Within r²SCAN, BaRu2Si2(111) surface (Fddd) is found to have a specific surface energy of 1.19 J m-2.
SnW2O8 (P2/c) was studied in r²SCAN, where its B0 equals 118 GPa.
Within Boltzmann equation in PET-MAD, on a structure that the potential relaxed and DFT didn't, Na4Cu2O3 (I41/a) (temperature: 300) is found to have a coherence (tunnelling) conductivity normalised to total κL at 300 K (BTE, MLIP force constants) of 29.26 %, a MLIP-BTE ratio of four-phonon to total scattering for heat-conducting modes at T = 300 K of 8.3 %, a thermal-conductivity-weighted median phonon mean free path at 300 K from the BTE with a machine-learning interatomic potential of 24.3 nm, an a-axis lattice thermal conductivity at 300 K (BTE, machine-learned potential) of 1.95 W m⁻¹ K⁻¹, a lattice thermal conductivity along the b axis at 300 K from the Boltzmann transport equation with a machine-learning potential of 1.95 W m⁻¹ K⁻¹ and a phonon thermal conductivity along the c axis at 300 K from the BTE with an ML potential of 1.54 W m⁻¹ K⁻¹.
CoFeAu2O4 (P2/m) was studied in r2SCAN+U, where its shear modulus of elasticity equals 61 GPa and its tensile modulus equals 163 GPa.
H-type lanthanum disilicate was studied in r2SCAN0, where its theoretical direct gap Eg^dir equals 8.06 eV, its crystallographic density Dx equals 5.16 g cm⁻³ and its decomposition energy ΔEd (compound minus competing phases) equals -50 meV/atom. Measurements on La2Si2O7 (type G (pseudo-orthorhombic, P21/n), P21/c) find a density of 4.71 g/cm³ (powder, X-ray density).
SiS2F12 (R-3) was studied in r2SCAN+rVV10, where its atomic volume equals 13.7 Å^3/atom.
Na2LaAg(BO3)2 (P21/c) (temperature: 800) was studied in PET-MAD corrected by r2SCAN, by classical dynamics at 300 K, where its linear expansion coefficient α at 300 K from MD with a DFT-corrected force field equals 18.8 ×10⁻⁶ K⁻¹.
Within r²SCAN, CuAu-type copper gallium sulfide(112) surface is found to have a specific surface energy of 0.54 J m-2.
Within GW (G0W0 from r2SCAN), PON (P212121) is found to have a theoretical band gap of 8.02 eV.
CsInSb4 (Pnma) was studied in r²SCAN, where its net magnetization equals 0.00 μB per atom.
Within r2SCAN+rVV10, CsRb2BaBi4O12 (P4/mmm) is found to have a crystallographic density Dx of 7.90 g cm⁻³, a decomposition energy ΔEd (compound minus competing phases) of 16 meV/atom, a crystal binding energy relative to isolated atoms of 3.95 eV per atom and a density of states at the Fermi level of 0.05 per eV per atom.
Ba2Os3IrB3C (Pmm2) was studied in r²SCAN, where its crystallographic density Dx equals 10.03 g cm⁻³, its crystal binding energy relative to isolated atoms equals 6.40 eV per atom and its density of states at the Fermi level equals 0.518 per eV per atom.